CuSi2N3 (#36) was studied in r2SCAN meta-GGA, where its formation energy per atom equals -0.86 eV/atom.

chalcopyrite BeCN2 (carriers: holes) was studied in PBEsol, with HSE06's band energies, where its ρ_acoustic/ρ_total for holes, to the nearest 5% equals 30 % and its density of states effective mass m*d of holes from HSE06 bands equals 0.63 m_e.